Simulation summary

Within hybrid DFT (HSE06), an N atom (bonded to 2 Si at 1.68 to 1.72 Å and 1 Ga at 1.91 Å; 2.7 Å from the defect's centre; 1.1 Å into the amorphous Si3N4 from the interface at the Ga face (0001) of GaN) at an N dangling bond (backed by two Si and one Ga) (charge -1; 1.2 Å into the amorphous Si3N4 from the interface at the Ga face (0001) of GaN) in a stack of Si3N4/GaN (polar faces) (remark: one small model of the interface) is found to have a N IAO charge (ground state) of -1.06 e.
An added N atom (bonded to 2 In at 2.04 to 2.08 Å and 2 Hf at 2.06 to 2.18 Å; 0.1 Å into the amorphous In2O3 from the interface) at an O vacancy with 2 N in place of 2 O beside it (charge +6; 0.7 Å into the amorphous In2O3 from the interface) in a stack of amorphous In2O3 with an amorphous HfO2 overlayer was studied in hybrid DFT (HSE06) (remark: one small model of the interface; includes a wider rearrangement of the stack; an unsure alignment; atoms move off their sites; the defect has rebonded away from its first site), where its N IAO charge (ground state) equals -0.91 e.
Within hybrid DFT (HSE06), an N atom (bonded to 3 Si at 1.75 to 1.88 Å; 2.9 Å from the defect's centre; 2.0 Å into the amorphous Si4O5N2 from the interface) at an N vacancy (charge 0; spin moment 1 μB; 1.6 Å into the amorphous Si4O5N2 from the interface) in a stack of Si4O5N2/Si(001) (remark: one small model of the interface; the carrier is trapped on other atoms nearby) is found to have a N IAO charge (ground state) of -1.08 e.
An added N atom (bonded to 1 O at 1.48 Å, 1 Ga at 1.85 Å, 1 Al at 1.89 Å and 1 In at 2.24 Å; 0.4 Å into the amorphous InGaZnO4 from the interface) at an O vacancy with 2 N in place of 2 O beside it (charge +2; 0.8 Å into the amorphous InGaZnO4 from the interface) in a stack of amorphous InGaZnO4 with an amorphous Al2O3 overlayer was studied in hybrid DFT (HSE06) (remark: one small model of the interface; includes a wider rearrangement of the stack), where its N IAO charge (ground state) equals -0.60 e.